DFT results

With r2SCAN+rVV10, we obtain for Fm-3m Mg2Sn(111) on P63/mmc YSF(0001) a work of separation (WoS) of 0.89 J/m², a closest atomic contact across the interface of 1.91 Å and an interface dipole of -1.01 eV.
Calculations on a tetragonal CuInSe2(110)/tetragonal InGaAs2(112) [zincblende (110)] stack, fit 2 with r2SCAN+rVV10 yield an interfacial separation energy per unit area of 1.25 J/m², a minimum atom–atom separation across the interface of 2.35 Å and an interface dipole of 0.17 eV.
Calculations on a cubic K(110)/tetragonal Nb21S8(110) stack with r2SCAN+rVV10 yield a work of separation (WoS) of 0.79 J/m², a closest atomic contact across the interface of 3.01 Å and a Φ(film) − Φ(substrate) of -1.31 eV.
With r2SCAN+rVV10, we obtain for a cubic LaCd(110)/orthorhombic TaB(010) stack a work of separation (WoS) of 3.63 J/m², a closest atomic contact across the interface of 2.78 Å and a Φ(film) − Φ(substrate) of -1.22 eV.
Calculations on an orthorhombic Ru5Si3(010)/orthorhombic BiNbO4(100) stack with r2SCAN+rVV10 (remark: this method failed a lab check: work of separation) yield a work of separation (WoS) of 1.91 J/m².
With r2SCAN+rVV10, we obtain for Pnma Sb2Se3(100) on F-43m YPtSb(110) a work of separation (WoS) of 0.90 J/m², a closest atomic contact across the interface of 2.57 Å and an interface dipole of 0.35 eV.
Calculations on a cubic PbS(100)/rhombohedral CaPdF6(11-20) stack with r2SCAN+rVV10 yield a work of separation (WoS) of 1.04 J/m², a closest atomic contact across the interface of 2.23 Å and an interface dipole of -2.45 eV.
With r2SCAN+rVV10, we obtain for a tetragonal TiAl(101)/hexagonal InGaO3(0001) stack (remark: this method failed a lab check: work of separation) a work of separation (WoS) of 3.22 J/m².
With r2SCAN+rVV10, we obtain for a cubic Ti3AlN(100)/cubic ScS(100) stack a work of separation (WoS) of 1.52 J/m², a closest atomic contact across the interface of 2.29 Å and a Φ(film) − Φ(substrate) of 1.09 eV.
Calculations on a cubic ScPdSb(110)/orthorhombic Zn2SnO4(100) [spinel (110)] stack with r2SCAN+rVV10 yield a work of separation (WoS) of 2.12 J/m², a closest atomic contact across the interface of 1.96 Å and an interface dipole of -1.03 eV.
With r2SCAN+rVV10, we obtain for a cubic CdSe(110)/orthorhombic CaB2O4(001) stack a work of separation (WoS) of 0.36 J/m², a closest atomic contact across the interface of 2.28 Å and an interface dipole of 0.65 eV.
With r2SCAN+rVV10, we obtain for a tetragonal Mo2N(001)/cubic MgTe2(100) stack (remark: this method failed a lab check: work of separation) a work of separation (WoS) of 1.81 J/m².
With r2SCAN+rVV10, we obtain for the TiAl(101)/N-terminated Ti3AlN(111) interface an interfacial cleavage energy of 3.77 J/m², an adhesion energy Wad (capped at twice the metal's surface energy) of 3.77 J/m², a Young's contact angle of 33 ° and an interfacial spacing d of 1.18 Å.
With r2SCAN+rVV10, we obtain for P-3m1 CaMg2As2(0001) on Fm-3m Rb2PbCl6(111) a work of separation (WoS) of 1.30 J/m², a closest atomic contact across the interface of 2.28 Å and an interface dipole of -3.05 eV.
With r2SCAN+rVV10, we obtain for a cubic HfPdSn(100)/tetragonal PbClF(001) stack a work of separation (WoS) of 0.63 J/m², a closest atomic contact across the interface of 2.45 Å and an interface dipole of -0.51 eV.
With r2SCAN+rVV10, we obtain for a trigonal CaMg2Bi2(10-11)/orthorhombic ScAlN2(100) [wurtzite (11-20)] stack a work of separation (WoS) of 1.08 J/m², a closest atomic contact across the interface of 2.04 Å and an interface dipole of 1.18 eV.
With r2SCAN+rVV10, we obtain for I41/amd Sn(100) on P63/mmc MnSb(10-10) a work of separation (WoS) of 0.96 J/m², a closest atomic contact across the interface of 2.73 Å and a Φ(film) − Φ(substrate) of -0.62 eV.
With r2SCAN+rVV10, we obtain for I-42d MgSiAs2(101) on I-42d AgGaSe2(101), fit 3 an interfacial separation energy per unit area of 1.06 J/m², a minimum atom–atom separation across the interface of 2.51 Å and an interface dipole of -0.82 eV.
Calculations on a monoclinic Nb2Se(100)/cubic Pd3Sn(110) stack with r2SCAN+rVV10 yield a work of separation (WoS) of 2.36 J/m², a closest atomic contact across the interface of 2.45 Å and a Φ(film) − Φ(substrate) of -0.28 eV.
Calculations on a tetragonal MnPt(110)/hexagonal ZnS(10-10) [4H polytype] stack with r2SCAN+rVV10 (remark: this method failed a lab check: work of separation) yield a work of separation (WoS) of 1.52 J/m².
With r2SCAN+rVV10, we obtain for a cubic HfB12(100)/tetragonal WO3(001) stack (remark: this method failed a lab check: work of separation) a work of separation (WoS) of 1.48 J/m².
With r2SCAN+rVV10, we obtain for a hexagonal YGa2(10-11)/orthorhombic TiGe2(111) stack a work of separation (WoS) of 1.87 J/m², a closest atomic contact across the interface of 2.37 Å and a Φ(film) − Φ(substrate) of -0.32 eV.
With r2SCAN+rVV10, we obtain for Y(0001) on NaCl(110) (rock salt structure) (remark: this method failed a lab check: a work of adhesion's change between two substrates) an interfacial cleavage energy of 0.73 J/m², an adhesion energy Wad (capped at twice the metal's surface energy) of 0.73 J/m² and a Young's contact angle of 113 °.
With r2SCAN+rVV10, we obtain for a tetragonal CdZnTe2(100) [zincblende (110)]/hexagonal Li3N(10-10) stack a work of separation (WoS) of 0.69 J/m², a closest atomic contact across the interface of 2.19 Å and an interface dipole of 1.42 eV.